Computed values

Within HSE03, FrFeF₆ (R3̄m) (on the lattice of FrRuF6) (remark: without LO-TO splitting) is found to have a top zone-centre optical mode of 681 cm^-1. Within PBEsol, Rb₂NaLuF₆ (I4/m) is found to have a formation enthalpy of -3.31 eV/atom. GaNbF₆ (Fm3̄m) was studied in r2SCAN (remark: doubtful), where its CBM effective mass equals 6.84 m_0. Within HSE06, Ti₃RhPt₂ (P4/mmm) is found to have a calculated bandgap of 0.00 eV. Within PBEsol, Zr₃Sc₃Ru₂Pd₄ (I4/mmm) (-0.8% biaxial strain in the (110) plane) is found to have an average DOS within approximately ±0.4 eV of the Fermi level of 0.683 states/eV per atom, a ΔE vs. the undeformed cell of 1.652 meV per atom and an average in-plane stress (tensile positive) of -1.992 GPa. Within r2SCAN, NaInS₂ (C2) is found to have a CBM effective mass of 0.23 m_0. Pd₄SiGe (Imma) was studied in LDA (remark: doubtful: it includes the strain energy of another functional's geometry), where its formation enthalpy equals -0.58 eV/atom. Within r2SCAN, MoIr (P6̄m2) is found to have a density of 16.23 g/cm³, a mean nearest-neighbour distance of 2.742 angstrom, a lattice parameter a of 2.762 angstrom, a c-axis length of 4.462 angstrom and an average nearest-neighbor distance at the 12-coordinate Ir site of 2.752 angstrom. Sr₂IrPtIn₄ (Amm2) was studied in PBEsol, where its formation enthalpy equals -0.56 eV/atom. Within r2SCAN+SOC, CsF₂ (I4/mmm) is found to have an average volume per atom of 21.1 Å^3/atom. Mg₂Hg₂ZnS₅ (R3m) was studied in r2SCAN (remark: without LO-TO splitting), where its top zone-centre optical mode equals 395 cm^-1. Within optB88-vdW, CuInGe (F4̄3m) is found to have an average DOS within approximately ±0.2 eV of the Fermi level of 0.302 states/eV per atom and a mean Fermi velocity ⟨vF⟩ of 8.663 10⁵ m/s.